Within HSEsol, TiLa3Sb5 (P63/mcm, #193) (uniaxial strain ε = -3% along [11-20]) is found to have a calculated bandgap of 0.00 eV.
Within PET-OMat-S (machine-learned potential), Ti4CoNi3Ge4 (I-42m) is found to have a C44 of 64.06 GPa, a Voigt-Reuss-Hill Poisson ratio ν_VRH of 0.294, a speed of sound (longitudinal, polycrystalline) of 5.823 km s⁻¹, an aggregate shear-wave velocity VS of 3.144 km s⁻¹ and a θD from the mean sound velocity of 431.8 K.
Within HSE06+D3, pentafluorophenylsilver (Cmcm, #63) ([001]–[100] shear strain: +1.12%) is found to have a calculated bandgap of 4.14 eV.
Pb2ZnS2Se (C2, #5) was studied in HSE06@PBE, where its calculated lowest direct bandgap equals 1.305 eV.
Within PBEsol+D3(BJ), Al2SSe2 (Cc) (on the lattice of Ga2SSe2) is found to have a calculated lowest direct bandgap of 2.510 eV.
Within DFT-LDA, ZrZnSnAl (Pmmm) is found to have a formation energy of -0.38 eV per atom.
Within SevenNet-0 (machine-learned potential), Ni2Pt5Co2Pd (P2/m, #10) is found to have a compression modulus of 214 GPa.
Within DFT (PBEsol), AlLaSe2 (Cm, #8) is found to have an atomic volume of 23.9 Å3/atom.
Within DFT (PBEsol), AuCr2N (Pmmn, #59) (remark: not the ground state; doubtful) is found to have an atomic volume of 11.2 Å3/atom.
Within rVV10, carbon tetrabromide (C2/c, #15) (at p = 8 GPa) is found to have a calculated lowest direct bandgap of 2.243 eV.
MgRb2H4 (I4/mmm, #139) was studied in BEEF-vdW, where its atomic volume equals 18.2 Å3/atom.
monoclinic NbTe2 (C2/m) (-1.5% biaxial strain in the (100) plane, other dimensions held) was studied in r2SCAN meta-GGA, where its near-Fermi-level density of states (DOS, window half-width ≈ 0.2 eV) equals 0.401 states/eV per atom.
SrZrN2 (I-42d) was studied in r2SCAN meta-GGA, where its harmonic mean of the directional hole effective masses equals 1.174 m0.
Within HSE12s, Au3Mg4Sb (I4/mmm, #139) is found to have an atomic volume of 19.2 Å3/atom.
Within HSE06 hybrid DFT, Ca2CuAgMnO2S2 (I-4m2) is found to have a total magnetic moment per atom of 0.52 μB/atom.
BiPd6Pb (P4/mmm, #123) (in the unit cell of TiPd6Bi) was studied in DFT-LDA (remark: doubtful: the k-mesh, or the interpolation on it, may be too coarse), where its near-Fermi-level density of states (DOS, window half-width ≈ 0.2 eV) equals 0.442 states/eV per atom.